crystal  symmetry  case  functional  remark  EA [eV]
Ge₂SnF₈  -  2D form  LDA  -  3.97
CaGa2SiN4  I-42m  (100) surface, 9.8 Å film  HISS+SOC  -  4.39
AgZnGaS3  Cm  (010) surface, 7.6 Å film  PBEsol  -  4.00
RbCaCO3F  P-6m2  (11-20) surface, 12.8 Å film  HSE06  -  1.27
CdHg2Zn2Se5  Imm2  (100) surface, 4.2 Å film  HSE06  -  3.63
MnAs2F12  -  sheet  PBEsol  -  5.85
MgBe₂N₂ (magnesium beryllium nitride)  P3̄m1, No. 164  (101̄1) surface, 13.6 Å thick film  r²SCAN+D3(BJ)-ATM  -  0.92
KZrSe2F  P21/m  (010) surface, 5.7 Å film  HISS  -  3.75
InGa₅Te₃Se₃  Cm, No. 8  2D form, thickness 1 layer  r²SCAN+D3(BJ)+SOC  doubtful  3.47
Cs₂PbCl₂At₂  I4/mmm, No. 139  (100) surface, 5.7 Å thick film  r2SCAN  -  2.18
Li2BaSrSb2  P-3m1  (11-20) surface, 4.8 Å film  HSE06  -  2.15
Li2BaCaP2  P-3m1  (11-20) surface, 4.4 Å film  r2SCAN  -  2.07
In₂AlP₃ (indium aluminum phosphide)  Cmc2₁, No. 36  (010) surface, 10.5 Å thick film  r2SCAN  -  3.75
Cd2Zn3S4Se  Imm2  (100) surface, 3.9 Å film  HSE06  -  3.21
CaTlI₃ (calcium thallium iodide)  P2₁/m, No. 11  2D form, layer count 3  rVV10  -  2.98
Sn₂Si₅ (tin silicide)  C2/m, No. 12  (001) surface, 9.2-Å-thick slab passivated with hydrogen  PBEsol  -  4.06
CsZnInP2  C2/m  (100) surface, 13.3 Å film  HSE06  -  2.55
Sb₂STe₂  R3̄m, No. 166  2D form, thickness 1 layer  rVV10  -  4.46
Cd₅S₂Se₃  I4̄m2, No. 119  (100) surface, 6.3 Å thick film  SCAN+rVV10  -  4.09
MgZn₅O₆ (magnesium zinc oxide)  C2/m, No. 12  (100) surface, 6.4 Å thick film  r2SCAN  -  3.68
BaMnP₂Se₈  P3̄, No. 147  (101̄0) surface, 10.5 Å thick film  r2SCAN  -  5.56
RbLiSe  P4/nmm  (100) surface, 20.5 Å film  SCAN  -  1.40
GaAl₃BAs₅  Imm2, No. 44  (100) surface, 7.7 Å thick film  LDA  -  4.58
Cd6S2Se3Te  P31m  (10-10) surface, 19.3 Å film  HSE12s  -  4.17
Al₅As₂Sb₃  Cm, No. 8  (010) surface, 8.4 Å thick film  MS2  -  4.16
CsCaSbBr6  P312  (11-20) surface, 3.7 Å film  HSE06  -  3.84
HfZr₃Se₈ (hafnium zirconium selenide)  R3̄m, No. 166  2D form, thickness 1 layer  rev-vdW-DF2  -  5.30
In₅NP₃As  Cm, No. 8  (010) surface, 8.1 Å thick film  MS1  -  4.09
FrKI₂ (francium potassium iodide)  R3̄m, No. 166  (101̄0) surface, 12.0 Å thick film  HISS  -  1.86
ZnGeN₂  R3m, No. 160  (112̄0) surface, 8.0 Å thick film  LDA  -  5.32
LaScO₃ (lanthanum scandium oxide)  P6̄m2, No. 187  (112̄0) surface, 11.9 Å thick film  r2SCAN  -  3.85
TiMn2S6  -  neutral Mn vacancy in a sheet, 27-atom cell  HISS  doubtful  5.86